Calculated properties

When Au₂Cu₉Pt (space group P4/mmm) is calculated with r2SCAN, the bare plasma frequency ωpl is 6.18 eV, the r.m.s. Fermi speed is 9.40 ×10⁵ m/s, the figure of merit ρ0λ is 12.8 ×10⁻¹⁶ Ω m², the smallest principal plasma frequency is 6.01 eV, the maximum Drude plasma frequency is 6.26 eV and the resistivity × MFP along the best axis is 12.4 ×10⁻¹⁶ Ω m².